bare (111)-oriented palladium surface, surface Pd atom (bonded to 9 Pd, and to N of the adsorbate; 0.1 Å above the adsorbate-free surface's top heavy atom) beside reacted SiH(NMe2)3 (split into C6H18N3Si (on Pd) and H (on Pd)), coverage 0.95 per nm² / r2SCAN+rVV10 (remark: other products may be lower) / smallest bonded Pd–Pd distance 2.73 Å / longest Pd–Pd bond 2.86 Å / bond length between surface Pd and adsorbate N 2.22 Å